monolayer GaSe stacked on monolayer WTeS
functional: HSE06 with r²SCAN's spin-orbit shift
computed Eg(WTeS): 1.649 eV
computed Eg(GaSe): 2.983 eV

crystalline Ta3NbN4 on amorphous Al2O3 with 4.5 O/nm² between them
functional: r2SCAN meta-GGA
remark: a learned potential made the glass
vacuum work function of the separated metal slab: 6.048 eV

SiB3(110) on top of Ge(110)
functional: r²SCAN+rVV10 with HSE06 band edges
valence-band offset (SiB3 minus Ge): -1.09 eV
conduction-band offset (SiB3 minus Ge): 0.42 eV

a-Hf0.8Ti0.2O2/GaN insulator-semiconductor interface
functional: r2SCAN meta-GGA
remark: a learned potential made the glass
insulator density: 7.805 g/cm3
insulator's high-frequency relative permittivity ε∞: 4.188

BaCu2S2(100) on top of orthorhombic BaTiO3(100)
functional: r²SCAN+rVV10 with HSE06 band edges
valence-band offset (BaCu2S2 minus BaTiO3): 2.91 eV
conduction-band offset (BaCu2S2 minus BaTiO3): 1.43 eV

interfacial bismuth impurity on silicon lattice sites, TiSi(101) on Si(001), 1.69 x 10^14 cm^-2
functional: r2SCAN meta-GGA
remark: a nearly equal site gives another shift; an idealized interface; this method failed its lab check
energy difference ΔE for Si-site substitution in bulk-like Si, measured from the main interface site: 0.78 eV
E(Si site, 7th Si atomic layer) − E(main interface site): 0.69 eV
relative energy (Si site in the 3rd Si atomic layer vs. main interface site): 0.40 eV
E_rel (substitutional, Si atomic layer 2, main interface site = 0): 0.00 eV
energy change on moving the impurity from the main interface site to a substitutional site in the first silicon atomic layer: 0.30 eV
energy with respect to the main interfacial site when replacing silicon in the first atomic layer of TiSi: 0.05 eV

interstitial F at the C49-TiSi2(010)/Si0.5Ge0.5(001) interface, 0.81 x 10^14 cm^-2
functional: r2SCAN meta-GGA
remark: another sort of site lies lower; an idealized interface; this method failed its lab check
E_seg (relative to bulk Si0.5Ge0.5): -1.84 eV
impurity segregation energy at the interface with respect to the C49-TiSi2 bulk: -3.77 eV
dopant-induced shift of the electron Schottky barrier: 0.04 eV

InP(110) on top of CuInSe2(110)
functional: r²SCAN+rVV10 with HSE06 band edges
valence-band offset (InP minus CuInSe2): -0.18 eV
conduction-band offset (InP minus CuInSe2): 0.46 eV

trigonal La2O3(01-11)/Ac2O3(01-11) stack
functional: r²SCAN+rVV10
interface separation energy: 1.87 J/m2
minimum interfacial distance: 2.37 Å
interface dipole (ID): 0.05 eV

I4/mcm V5Si3(100) on P42/mnm MgF2(100)
functional: r²SCAN+rVV10
remark: this method failed a lab check: work of separation
interface separation energy: 0.97 J/m2

Sb3Tc–a-Al2O3 interface
functional: r2SCAN meta-GGA
remark: a learned potential made the glass
vacuum work function of the separated metal slab: 4.431 eV
ideal work of separation with unrelaxed surfaces: 0.244 J/m2

Co-ended CoSi(111)–W(110) interface
functional: r²SCAN+rVV10
work of interfacial separation per unit area: 4.57 J/m2
metal–substrate work of adhesion Wa (not exceeding 2σ_metal): 4.57 J/m2
equilibrium contact angle: 80 °
metal–substrate distance: 1.74 Å

Nb3Si(100)/MgS(100) stack
functional: r²SCAN+rVV10
minimum interfacial distance: 2.55 Å
interface dipole (ID): 0.51 eV

Ta2O5(100)–K(110) interface
functional: r²SCAN+rVV10
metal–substrate distance: 1.79 Å

InP/InAlAs (In content 56.25%) heterojunction, pseudomorphic on InP(110)
functional: HSE06 with spin–orbit coupling
conduction-band offset (In0.5625Al0.4375As minus InP): 0.156 eV
valence-band offset (InP minus In0.5625Al0.4375As): -0.241 eV
computed Eg(InP): 1.384 eV
computed Eg(In0.5625Al0.4375As): 1.299 eV

Fm-3m Pt(100) on P4/nmm Ba2OTe(001)
functional: r²SCAN+rVV10 with HSE06 band edges
remark: this method failed a lab check: a barrier's change between two metals on one substrate
n-type SBH: 0.23 eV
p-type SBH: 2.19 eV

ScB12(100)/ZnGeN2(010) stack
functional: r²SCAN+rVV10 with HSE06 band edges
remark: this method failed a lab check: a barrier's change between two metals on one substrate
n-type SBH: 0.78 eV
p-type SBH: 2.48 eV

TaN(11-20) [P-6m2]/ZnO(11-20) stack
functional: r²SCAN+rVV10 with HSE06 band edges
remark: this method failed a lab check: a barrier's change between two metals on one substrate
n-type SBH: -0.05 eV
p-type SBH: 2.57 eV

monolayer HfS3 stacked on monolayer GeH
functional: r²SCAN+rVV10 with HSE06 band edges
remark: unreliable, as it has next to no gap; this method failed a lab check: barrier for holes
valence-band offset (GeH minus HfS3): 1.453 eV

Rh(111) on CdF2(111) (fluorite structure)
functional: r²SCAN+rVV10
remark: this method failed a lab check: a work of adhesion's change between two substrates
work of interfacial separation per unit area: 0.96 J/m2
metal–substrate work of adhesion Wa (not exceeding 2σ_metal): 0.96 J/m2
equilibrium contact angle: 130 °

MgF2(100)/Mg2V2O7(001) stack
functional: r²SCAN+rVV10
interface separation energy: 0.78 J/m2
minimum interfacial distance: 1.90 Å
interface dipole (ID): 0.60 eV

LaIr2/AlGaN2(000-1) metal-semiconductor junction
functional: r2SCAN meta-GGA
interface energy: 1.33 J/m2

tetragonal BaTiO3(110) on top of ferroelectric orthorhombic HfO2(110)
functional: r²SCAN+rVV10 with HSE06 band edges
valence-band offset (BaTiO3 minus HfO2): 0.21 eV
conduction-band offset (BaTiO3 minus HfO2): -2.55 eV

YSi(111)/InSb(110) stack
functional: r²SCAN+rVV10
remark: this method failed a lab check: work of separation
interface separation energy: 1.11 J/m2